First-principles data

| Formula | Symmetry | Case | Functional | Remark | Result |
|---|---|---|---|---|---|
| amorphous In-Ga oxide (In:Ga = 1:5) | - | O atom (bonded to 2 In and 2 Ga at 1.87 to 2.25 Å), defect-free, quenched sample 2 | HSE06 on r2SCAN geometries | such values missed their lab check; a learned potential made the glass | quadrupole coupling C_Q of ¹⁷O -3.47 MHz |
| bare C54-TiSi2(001) | - | reaction Hf(NMe2)4 → Hf(NMe2)3* + NMe2* (Hf(NMe2)4 = tetrakis(dimethylamido)hafnium) at a full inhibitor layer of pyridine (bound by pyridine → C5H4N* + H*; 3.8 per nm²), less one molecule per cell,, 1.57 nm² cell | r2SCAN+rVV10 | not checked against measurements; the inhibitors move aside, over an unknown barrier; the slab has a lower form | reaction energy (from the separated reactants to the adsorbed products) 0.78 eV |
| amorphous In₂O₃ (a-In₂O₃) | - | O atom (bonded to 3 In at 2.05 to 2.25 Å), pristine structure from quench run 4 | r2SCAN with semicore states | such values missed their lab check; a learned potential made the glass | quadrupole coupling C_Q of ¹⁷O 3.96 MHz |
| tungstenite (S₂W) | P6₃/mmc | defect pair of the H interstitial and a substitutional C impurity at the S site, 2H polytype, at the measured lattice, charge -1, atom: S with 3 W at 2.40 Å and 1 C at 2.77 Å, 2.8 Å from the defect | r2SCAN meta-GGA | - | Bader charge of S (ground state) -0.69 e; change in the Bader charge of S (from the perfect crystal) 0.00 e |